{"formula": "baddeleyite-type hafnium(IV) oxide", "case": "S–vacancy defect pair (S(O)–V(O)), charge -1, spin 1/2, on the O site with 3 Hf at a mean 2.08 Å and the O site with 3 Hf at a mean 2.08 Å, about C1 symmetry, nucleus: Hf with 7 O at 2.07 to 2.26 Å, 3.09 Å from the atom with the most spin", "xc": "r²SCAN on HSE06 geometries", "remark": "this charge is never the stable one", "net spin within the atom's Voronoi cell [electrons]": 0.171}
{"formula": "low quartz (silicon(IV) oxide)", "case": "Hf–N defect pair (Hf(Si)–N(O)), charge +2, spin 1/2, about C1 symmetry, nucleus: Hf with 5 O at 1.87 to 2.47 Å and 1 N at 2.15 Å, part of the defect, 2.15 Å from the atom with the most spin", "xc": "r²SCAN on HSE06 geometries", "net spin within the atom's Voronoi cell [electrons]": 0.004}